Computed values

## α-Al2O3(0001) after hydroxylation, with 5.1 OH/nm² in terminal and 5.1 OH/nm² in bridging positions, surface Al atom (bonded to 3 O, and to Cl of the adsorbate; 1.7 Å below the adsorbate-free surface's top heavy atom) beside reacted SiH2Cl2 (split into ClH3OSi (with OH from the slab, with no bond to the surface) and Cl (on Al)), coverage 0.73 per nm²
r²SCAN+rVV10 results
remark: other products may be lower
shortest Al–O bond length: 1.72 angstrom
max. Al-O bond distance: 1.82 angstrom
substrate–adsorbate bond distance d(Al–Cl): 2.14 angstrom